Computed values

ordered GaAs₀.₂₅P₀.₇₅ in #215, p-type transport; HSE06+SOC; Seebeck coefficient at 300 K (doping 1e+18 per cm³) 471 μV/K; Seebeck coefficient at 300 K (doping 1e+19 per cm³) 279 μV/K; Seebeck coefficient at 300 K (doping 1e+20 per cm³) 125 μV/K; Seebeck coefficient at 300 K (doping 1e+21 per cm³) 42 μV/K
ordered GeSe₀.₇₅S₀.₂₅ in #2, p-type transport; r2SCAN+SOC (remark: The undoped crystal's own electrons and holes change the coefficient by 10 μV/K or more up to 10¹⁸ per cm³ at 900 K, and the second set's often at heavier doping and lower temperature too. Those values hang on the gap, and on giving electrons and holes the same relaxation time. r2SCAN usually makes a gap too narrow. HSE06 gives these bands a gap of 1.43 eV); Seebeck coefficient at 300 K (doping 1e+18 per cm³) 528 μV/K; Seebeck coefficient at 300 K (doping 1e+19 per cm³) 332 μV/K; Seebeck coefficient at 300 K (doping 1e+20 per cm³) 160 μV/K; Seebeck coefficient at 300 K (doping 1e+21 per cm³) 56 μV/K
RhAsSe in #198, electrons in the conduction band; HSE06+SOC; Seebeck coefficient at 300 K (doping 1e+18 per cm³) -604 μV/K; Seebeck coefficient at 300 K (doping 1e+19 per cm³) -409 μV/K; Seebeck coefficient at 300 K (doping 1e+20 per cm³) -235 μV/K; Seebeck coefficient at 300 K (doping 1e+21 per cm³) -108 μV/K
Mg₆ZrS₈ in #225, p-type transport; HSE06+SOC; Seebeck coefficient at 300 K (doping 1e+18 per cm³) 620 μV/K; Seebeck coefficient at 300 K (doping 1e+19 per cm³) 422 μV/K; Seebeck coefficient at 300 K (doping 1e+20 per cm³) 232 μV/K; Seebeck coefficient at 300 K (doping 1e+21 per cm³) 89 μV/K
magnesium orthovanadate in #166, p-type transport; HSE06+SOC; Seebeck coefficient at 300 K (doping 1e+18 per cm³) 764 μV/K; Seebeck coefficient at 300 K (doping 1e+19 per cm³) 565 μV/K; Seebeck coefficient at 300 K (doping 1e+20 per cm³) 367 μV/K; Seebeck coefficient at 300 K (doping 1e+21 per cm³) 172 μV/K
Zn₂Ti₃O₈ in #12, electrons in the conduction band; HSE06+SOC; Seebeck coefficient at 300 K (doping 1e+18 per cm³) -560 μV/K; Seebeck coefficient at 300 K (doping 1e+19 per cm³) -363 μV/K; Seebeck coefficient at 300 K (doping 1e+20 per cm³) -179 μV/K; Seebeck coefficient at 300 K (doping 1e+21 per cm³) -59 μV/K
wurtzite beryllium oxide in #186, p-type transport; HSE06+SOC; Seebeck coefficient at 300 K (doping 1e+18 per cm³) 616 μV/K; Seebeck coefficient at 300 K (doping 1e+19 per cm³) 420 μV/K; Seebeck coefficient at 300 K (doping 1e+20 per cm³) 243 μV/K; Seebeck coefficient at 300 K (doping 1e+21 per cm³) 110 μV/K
Y₃Au₃Sb₄ in #220, p-type transport; r2SCAN+SOC (remark: The undoped crystal's own electrons and holes change the coefficient by 10 μV/K or more up to 10¹⁸ per cm³ at 600 K and up to 10¹⁹ at 900 K, and the second set's often at heavier doping and lower temperature too. Those values, of which some even have their sign reversed, hang on the gap, and on giving electrons and holes the same relaxation time. r2SCAN usually makes a gap too narrow. HSE06 gives these bands a gap of 0.86 eV); Seebeck coefficient at 300 K (doping 1e+18 per cm³) 637 μV/K; Seebeck coefficient at 300 K (doping 1e+19 per cm³) 439 μV/K; Seebeck coefficient at 300 K (doping 1e+20 per cm³) 246 μV/K; Seebeck coefficient at 300 K (doping 1e+21 per cm³) 85 μV/K
ordered Ba₀.₅Sr₀.₅AgAs in #164, p-type transport; r2SCAN+SOC (remark: The undoped crystal's own electrons and holes change the coefficient by 10 μV/K or more up to 10¹⁸ per cm³ at 600 K and up to 10¹⁹ at 900 K, and the second set's often at heavier doping and lower temperature too. Those values hang on the gap, and on giving electrons and holes the same relaxation time. r2SCAN usually makes a gap too narrow. HSE06 gives these bands a gap of 0.52 eV); Seebeck coefficient at 300 K (doping 1e+18 per cm³) 280 μV/K; Seebeck coefficient at 300 K (doping 1e+19 per cm³) 152 μV/K; Seebeck coefficient at 300 K (doping 1e+20 per cm³) 57 μV/K
CuInZrSeS2 in Cmcm, electrons; HSE06+SOC; Seebeck coefficient at 300 K (doping 1e+18 per cm³) -627 μV/K; Seebeck coefficient at 300 K (doping 1e+19 per cm³) -430 μV/K; Seebeck coefficient at 300 K (doping 1e+20 per cm³) -240 μV/K; Seebeck coefficient at 300 K (doping 1e+21 per cm³) -70 μV/K
CaCuTeF in #129, electrons in the conduction band; r2SCAN+SOC; Seebeck coefficient at 300 K (doping 1e+18 per cm³) -676 μV/K; Seebeck coefficient at 300 K (doping 1e+19 per cm³) -478 μV/K; Seebeck coefficient at 300 K (doping 1e+20 per cm³) -283 μV/K; Seebeck coefficient at 300 K (doping 1e+21 per cm³) -116 μV/K
SrAg₆F₈ in #148, p-type transport; r2SCAN+SOC (remark: The undoped crystal's own electrons and holes change the coefficient by 10 μV/K or more up to 10¹⁸ per cm³ at 600 K and up to 10¹⁹ at 900 K, and the second set's often at heavier doping and lower temperature too. Those values, of which some even have their sign reversed, hang on the gap, and on giving electrons and holes the same relaxation time. r2SCAN usually makes a gap too narrow. HSE06 gives these bands a gap of 2.39 eV; The holes are so heavy that they may hop rather than move in bands, which the calculation assumes); Seebeck coefficient at 300 K (doping 1e+18 per cm³) 799 μV/K; Seebeck coefficient at 300 K (doping 1e+19 per cm³) 601 μV/K; Seebeck coefficient at 300 K (doping 1e+20 per cm³) 403 μV/K; Seebeck coefficient at 300 K (doping 1e+21 per cm³) 208 μV/K
Cs(NH₃)NH₂ in #62, p-type transport; r2SCAN+SOC (remark: The holes are so heavy that they may hop rather than move in bands, which the calculation assumes); Seebeck coefficient at 300 K (doping 1e+18 per cm³) 788 μV/K; Seebeck coefficient at 300 K (doping 1e+19 per cm³) 589 μV/K; Seebeck coefficient at 300 K (doping 1e+20 per cm³) 391 μV/K; Seebeck coefficient at 300 K (doping 1e+21 per cm³) 194 μV/K
ScRhF₆ in #148, p-type transport; r2SCAN+SOC (remark: The holes are so heavy that they may hop rather than move in bands, which the calculation assumes); Seebeck coefficient at 300 K (doping 1e+18 per cm³) 823 μV/K; Seebeck coefficient at 300 K (doping 1e+19 per cm³) 625 μV/K; Seebeck coefficient at 300 K (doping 1e+20 per cm³) 427 μV/K; Seebeck coefficient at 300 K (doping 1e+21 per cm³) 235 μV/K
rock-salt strontium selenide, electrons in the conduction band; r2SCAN+SOC; Seebeck coefficient at 300 K (doping 1e+18 per cm³) -490 μV/K; Seebeck coefficient at 300 K (doping 1e+19 per cm³) -295 μV/K; Seebeck coefficient at 300 K (doping 1e+20 per cm³) -121 μV/K; Seebeck coefficient at 300 K (doping 1e+21 per cm³) -30 μV/K
RbSc₅Te₈ in #12, p-type transport; HSE06+SOC; Seebeck coefficient at 300 K (doping 1e+18 per cm³) 360 μV/K; Seebeck coefficient at 300 K (doping 1e+19 per cm³) 184 μV/K; Seebeck coefficient at 300 K (doping 1e+20 per cm³) 83 μV/K; Seebeck coefficient at 300 K (doping 1e+21 per cm³) 16 μV/K
thallium tetrafluoroborate in #62, electrons in the conduction band; HSE06+SOC; Seebeck coefficient at 300 K (doping 1e+18 per cm³) -542 μV/K; Seebeck coefficient at 300 K (doping 1e+19 per cm³) -346 μV/K; Seebeck coefficient at 300 K (doping 1e+20 per cm³) -163 μV/K; Seebeck coefficient at 300 K (doping 1e+21 per cm³) -57 μV/K
ordered HgGe₀.₅Si₀.₅P₂ in #82, electrons in the conduction band; HSE06+SOC; Seebeck coefficient at 300 K (doping 1e+18 per cm³) -242 μV/K; Seebeck coefficient at 300 K (doping 1e+19 per cm³) -135 μV/K; Seebeck coefficient at 300 K (doping 1e+20 per cm³) -61 μV/K
Ba₂RhTeO₆ in #166, electrons in the conduction band; r2SCAN+SOC (remark: The undoped crystal's own electrons and holes change the coefficient by 10 μV/K or more up to 10¹⁸ per cm³ at 600 K and up to 10¹⁹ at 900 K, and the second set's often at heavier doping and lower temperature too. Those values, of which some even have their sign reversed, hang on the gap, and on giving electrons and holes the same relaxation time. r2SCAN usually makes a gap too narrow. HSE06 gives these bands a gap of 1.47 eV); Seebeck coefficient at 300 K (doping 1e+18 per cm³) -676 μV/K; Seebeck coefficient at 300 K (doping 1e+19 per cm³) -478 μV/K; Seebeck coefficient at 300 K (doping 1e+20 per cm³) -283 μV/K; Seebeck coefficient at 300 K (doping 1e+21 per cm³) -99 μV/K
BaPdSi in #198, p-type transport; HSE06+SOC; Seebeck coefficient at 300 K (doping 1e+18 per cm³) 8 μV/K; Seebeck coefficient at 300 K (doping 1e+19 per cm³) 8 μV/K; Seebeck coefficient at 300 K (doping 1e+20 per cm³) 8 μV/K; Seebeck coefficient at 300 K (doping 1e+21 per cm³) 9 μV/K
LiErS₂ in #166, p-type transport; r2SCAN+SOC; Seebeck coefficient at 300 K (doping 1e+18 per cm³) 579 μV/K; Seebeck coefficient at 300 K (doping 1e+19 per cm³) 380 μV/K; Seebeck coefficient at 300 K (doping 1e+20 per cm³) 184 μV/K; Seebeck coefficient at 300 K (doping 1e+21 per cm³) 56 μV/K
TeSe₂ in #5, electrons in the conduction band; HSE06+SOC; Seebeck coefficient at 300 K (doping 1e+18 per cm³) -338 μV/K; Seebeck coefficient at 300 K (doping 1e+19 per cm³) -157 μV/K; Seebeck coefficient at 300 K (doping 1e+20 per cm³) -69 μV/K; Seebeck coefficient at 300 K (doping 1e+21 per cm³) -53 μV/K
Ru2TiGe in Fm-3m, holes; r2SCAN+SOC (remark: The undoped crystal's own electrons and holes change the coefficient by 10 μV/K or more up to 10¹⁹ per cm³ at 300 K, up to 10¹⁹ at 600 K and up to 10²⁰ at 900 K, and the second set's often at heavier doping and lower temperature too. Those values hang on the gap, and on giving electrons and holes the same relaxation time. HSE06 gives these bands a gap of 0.69 eV); Seebeck coefficient at 300 K (doping 1e+18 per cm³) 107 μV/K; Seebeck coefficient at 300 K (doping 1e+19 per cm³) 168 μV/K; Seebeck coefficient at 300 K (doping 1e+20 per cm³) 64 μV/K
SrSi₇N₁₀ in #7, electrons in the conduction band; r2SCAN+SOC; Seebeck coefficient at 300 K (doping 1e+18 per cm³) -397 μV/K; Seebeck coefficient at 300 K (doping 1e+19 per cm³) -207 μV/K; Seebeck coefficient at 300 K (doping 1e+20 per cm³) -65 μV/K; Seebeck coefficient at 300 K (doping 1e+21 per cm³) -29 μV/K